monoclinic GeSc₂Se₄ [C2/m] | DFT (PBEsol) | harmonic mean of the directional hole effective masses 0.501 m_e
Ca6W2N6O [R-3], at 6 GPa | DFT (PBEsol) | harmonic mean of the directional hole effective masses 0.810 m_e | median energy of optical transitions 4.686 eV
triclinic Br₆PdS₂ [P1̄] | r2SCAN+D3(BJ) (remark: doubtful) | harmonic mean of the directional hole effective masses 1.506 m_e
rhombohedral As₂TeZn [R3m], (0001) biaxial strain, ε = -0.5% | v2-sregTM | harmonic mean of the directional hole effective masses 0.241 m_e
tetragonal GeO₈Zr₃ [I4̄2m], external pressure of 3 GPa | WC | harmonic mean of the directional hole effective masses 1.868 m_e
triclinic C₃₄H₄₄ [P1̄], external pressure of 0.5 GPa | rVV10 (remark: doubtful: the cell isn't fully relaxed) | harmonic mean of the directional hole effective masses 6.649 m_e
trigonal ordered In₀.₇₅Al₀.₂₅P₀.₇₅As₀.₂₅ [P3m1], -2.25% biaxial strain in (0001), no Poisson relaxation | DFT (PBEsol) | harmonic mean of the directional hole effective masses 0.177 m_e | strain-induced change in total energy 13.40 meV per atom | direction-averaged in-plane stress σip (positive for tension) -4.013 GPa
CO2 [P42/mnm], at 2 GPa | r2SCAN+D3(BJ) (remark: doubtful: two programs disagree under rVV10) | harmonic mean of the directional hole effective masses 2.418 m_e
HfSiO4 [I41/amd], -0.5% uniaxial strain along [001] | DFT (PBEsol) (remark: doubtful: two programs disagree under PBEsol) | harmonic mean of the directional hole effective masses 2.203 m_e
LaBiO4 [C2/c] | SOGGA11 | harmonic mean of the directional hole effective masses 2.620 m_e
Al2CuAgO4 [P-6m2] | r2SCAN meta-GGA (remark: doubtful) | harmonic mean of the directional hole effective masses 6.457 m_e
tetragonal Ge₂O₆Sn₃Zn [P4mm], external pressure of 0.5 GPa | rVV10 | harmonic mean of the directional hole effective masses 1.336 m_e
hexagonal silicon dioxide (SiO₂) [P6₃22], uniaxially strained by -2.4% along [112̄0], zero transverse strain | TASK (remark: doubtful: the cells may differ in a second way, such as a distortion that only some of them made, so their differences needn't come from the stated change) | harmonic mean of the directional hole effective masses 1.938 m_e
triclinic AgCdS₄Sb [P1] | DFT (PBEsol) (remark: doubtful) | harmonic mean of the directional hole effective masses 1.954 m_e
triclinic Ag₂MgSSiTe₃ [P1] | TASK | harmonic mean of the directional hole effective masses 0.404 m_e
orthorhombic germyl chloride (GeH₃Cl) [Cmc2₁], +2% biaxial strain in (001), no Poisson relaxation | HSE06+D3 (remark: doubtful) | harmonic mean of the directional hole effective masses 1.641 m_e
monoclinic C₂H₁₂B₂N₂ [P2₁/c] | r2SCAN+D3(BJ) | harmonic mean of the directional hole effective masses 1.951 m_e
triclinic C₂₀H₂₄N₄O₁₀ [P1̄] | r2SCAN+rVV10 (remark: doubtful) | harmonic mean of the directional hole effective masses 4.094 m_e
C14H8Fe2N6O4S4 [P-1], at 6 GPa | HSE06+D3 | harmonic mean of the directional hole effective masses 1.569 m_e | maximum atom-resolved spin moment 3.199 μ_B
rhombohedral Cr₂KO₈RbSr [R3m], (0001) biaxial strain, ε = +1.5% | r2SCAN meta-GGA (remark: doubtful) | harmonic mean of the directional hole effective masses 3.024 m_e
tetragonal CIn₂S [I4̄2d], +1.5% [110] uniaxial strain | DFT (PBEsol) | harmonic mean of the directional hole effective masses 0.165 m_e | median energy of optical transitions 4.334 eV | strain-induced change in total energy 1.344 meV per atom | uniaxial stress σ (positive in tension) 1.446 GPa
InGaSSe [Pmn21], +2% biaxial strain in the (001) plane | r2SCAN meta-GGA (remark: doubtful) | harmonic mean of the directional hole effective masses 0.735 m_e
monoclinic bismuth selenoiodide (BiSeI) [P2₁/m], (100) biaxial strain, ε = -0.5% | rev-vdW-DF2 | harmonic mean of the directional hole effective masses 0.870 m_e | strain-induced change in total energy 0.228 meV per atom | direction-averaged in-plane stress σip (positive for tension) -0.196 GPa
tetragonal lithium barium orthosilicate (Li₂BaSiO₄) [I4̄2m], +2% biaxial strain in (100), no Poisson relaxation | TASK (remark: doubtful) | harmonic mean of the directional hole effective masses 1.370 m_e
tetragonal Br₅CsSn₂ [I4/mcm], -1.5% [110] uniaxial strain | r2SCAN meta-GGA (remark: doubtful) | harmonic mean of the directional hole effective masses 1.883 m_e
trigonal Br₆Ni₂Zn [P3̄1m] | HLE16 (remark: doubtful) | harmonic mean of the directional hole effective masses 1.418 m_e
ZrSSe [Pmn21] | optB86b-vdW | harmonic mean of the directional hole effective masses 0.311 m_e
hexagonal B₂InN₃ [P6₃/m] | rVV10 | harmonic mean of the directional hole effective masses 1.767 m_e
orthorhombic Ba₃SSe₂ [Immm], +3% [001]/[100] shear strain | r2SCAN meta-GGA | harmonic mean of the directional hole effective masses 0.564 m_e | strain-induced change in total energy 3.809 meV per atom | shear stress 1.148 GPa
orthorhombic CdKSnTe₄Tl [I222] | DFT (PBEsol) | harmonic mean of the directional hole effective masses 0.594 m_e | shear modulus (VRH average) 13.56 GPa | Young's modulus (Voigt–Reuss–Hill average) 33.97 GPa | νH 0.252 | longitudinal wave speed cL in a polycrystal 2.529 km/s
hexagonal ordered NaSe₀.₅S₀.₅ [P6₃mc], (101̄0) biaxial strain, ε = -1.6% | LMBJ (remark: doubtful) | harmonic mean of the directional hole effective masses 1.271 m_e
cotunnite-type cadmium(II) fluoride, constrained to the CaF₂ lattice | r2SCAN meta-GGA (remark: doubtful) | harmonic mean of the directional hole effective masses 5.272 m_e